Within MS1, the (10-10) surface of Y3PtZn3Si2 (P-62m) (17.6 Å film) is found to have a work function of 2.9 eV. Ca$_{2}$Rh(100) (I4/mcm) (thickness t = 10.4 Å) was studied in TM, where its work function equals 2.6 eV. Within HSE12s, Al$_{8}$Mo$_{2}$Nb(100) (C2/m) (thickness t = 9.1 Å) is found to have a work function of 3.8 eV. A (110)-oriented surface of Heusler InCu2Nd (d_slab = 4.7 Å) was studied in PBEsol+SOC, where its work function equals 2.8 eV.